Calculated properties

At the rev-vdW-DF2//r2SCAN+rVV10 level, the reaction Al* + F* + HI(g) → AlI* + HF(g) at a top Al atom (originally bonded to 3 F and 3 O) on α-Al$_{2}$O$_{3}$(0001) slab with a fluorinated surface holding 10.2 F per nm² (reconstructed surface, 1.37 nm² cell) (remark: not checked against measurements; the starting site has a lower form; the surface has many rebuilt forms, and lower ones may exist) shows a ΔE of ligand uptake of 0.29 eV. According to RPBE//rev-vdW-DF2, SiI$_{2}$* on Cu(111) (remark: the same calculation in rev-vdW-DF2 missed its lab check on binding energies; some starts fell apart, so it may be short-lived) has a harmonic Gibbs free energy of adsorption at 10 Pa and 200 °C of 0.02 eV, a harmonic Gibbs free energy of adsorption at 10 Pa and 300 °C of 0.29 eV and a harmonic Gibbs free energy of adsorption at 10 Pa and 400 °C of 0.55 eV. According to r2SCAN+rVV10, a vacuum-separated ZrO$_{2}$ (111) slab containing 5 cation planes and constructed from the non-centrosymmetric orthorhombic structure (space group Pca2_1) (polar axis [001], adsorbed species: OH⁻ (positive face) and H⁺ (negative face), 1 each per 46 Å²) (remark: not checked against measurements) has a polar displacement at the film center normalized to the bulk value (along the bulk polar direction) of 103 %, a magnitude of the in-plane cation–anion polar displacement at the film center of 0.237 Å and a mid-slab polar offset of cations from anions in the direction of the positive surface of 0.181 Å. At the HSE06 on r2SCAN geometries level, an O atom (bonded to 3 In and 1 Ga; 2.92 Å from the defect) at an O vacancy (charge 0; the missing O was bonded to 3 In and 1 Ga; nearest metals Ga at 1.8 Å, In at 2.0 Å, In at 2.3 Å, In at 2.6 Å and Ga at 3.6 Å) in amorphous InGaZnO$_{4}$ (a-InGaZnO$_{4}$) (remark: such values missed their lab check; a learned potential made the glass; it may ionize in a larger cell) shows a ¹⁷O NMR quadrupolar coupling parameter C_Q of -2.84 MHz. According to r2SCAN+rVV10, the removal of one surface atom as NH3(g) on β-Si3N4(0001) with 6.0 F and 6.0 NH per nm², after adsorbing 5.3 HF per nm² (1.50 nm² cell) (remark: not checked against measurements; a rebuilt layer, which a real surface needn't reach; an upper bound) has an E$_{removal}$ (easiest site found, any ligands from the surface) of 0.85 eV. According to DFT (LDA), layered hexagonal (held flat) AlN with Ca on 12.5% of the cation sites and Si on 12.5% of the cation sites (stress-free, one quasi-random Al36Ca6Si6N48 cell) (remark: not checked against measurements) has a ΔE vs. wurtzite (B4) of 221.3 meV per formula unit. At the PBEsol ΔSCF on r2SCAN geometries level, Ge$_{\mathrm{Ga}}$ in wurtzite gallium nitride in No. 186 (charge +1, atom: N with 1 Ge at 1.88 Å and 3 Ga at 1.99 to 2.00 Å, 1.9 Å from the defect) (remark: such values missed their lab check) shows a N 1s core-level shift relative to the perfect crystal of 0.90 eV. According to PBE0-D3(BJ)/SMD//B3LYP-D4 with no outer waters, the aqueous conversion of [Ti(NO2)(OH)3(H2O)] (distorted octahedral, singlet, ligand bound by 2 O) to [TiO(NO2)(OH)(H2O)3] (octahedral, singlet, ligand bound by 1 O) (balanced by liquid water; ligand, in any protonation state: nitrite) (remark: not checked against measurements) has a Gibbs energy change under standard-state conditions at 25 °C of 24.3 kJ mol⁻¹. According to ωB97M-V//ωB97X-D3(BJ), the formation of PtH(CH$_{3}$)$_{2}$(NH$_{2}$) from Pt(CH$_{3}$)$_{2}$ and NH$_{3}$ by gas-phase oxidative addition has a ratio of the Eckart tunneling-corrected to the uncorrected rate constant for the highest TS at 100 °C of 1.8, a ratio of the Eckart tunneling-corrected to the uncorrected rate constant for the highest TS at 200 °C of 1.4, a ratio of the Eckart tunneling-corrected to the uncorrected rate constant for the highest TS at 300 °C of 1.3 and a ratio of the Eckart tunneling-corrected to the uncorrected rate constant for the highest TS at 400 °C of 1.2. According to harmonic transition-state theory on optB88-vdW//rev-vdW-DF2, the surface step BH$_{3}$* + Cl* → BH$_{2}$* + HCl* on the (111) face of nickel (remark: the same calculation in rev-vdW-DF2 missed its lab check on barriers; probably too high; only an estimate, as no saddle converged) has a 200 °C forward rate constant per site at unit coverages, log10(k/s⁻¹) of -1.8, a 300 °C forward rate constant per site at unit coverages, log10(k/s⁻¹) of 1.4, a 400 °C forward rate constant per site at unit coverages, log10(k/s⁻¹) of 3.7 and a log10 of the backward rate constant in site⁻¹ s⁻¹ at 300 °C and unit coverages of 12.1. At the DFT-HSE06 level, interstitial H near the interface of nitrided SiO2 on 4H-SiC(11-20) (6.8 Å into the 4H-SiC from interface 2, bonded to 1 C at charge +1, bonded to 4 Si at charge -1) (remark: one site in one model; a metastable level; this method missed its lab check; includes rebonding) shows an optical charge-transition level from charge 0 to -1, relative to the 4H-SiC VBM of 2.03 eV, an E(q = -1, geometry of q = 0) − E(q = -1, relaxed geometry) of 0.81 eV, an optical charge-transition level from charge -1 to 0, relative to the 4H-SiC VBM of 0.57 eV, an E(q = 0, geometry of q = -1) − E(q = 0, relaxed geometry) of 0.65 eV and a mass-weighted distortion ΔQ (0/-1) of 4.1 amu^½ Å. At the rev-vdW-DF2 level, the reaction Al(CH3)* → Al* + CH3* on Al/Ni-terminated NiAl(110) precovered with 12.8 Al per nm² (0.94 nm² of surface per periodic cell) (remark: this method missed its lab check on clean surfaces' barriers; the surface itself rearranges) shows a reverse activation energy relative to the separately adsorbed products of 0.33 eV.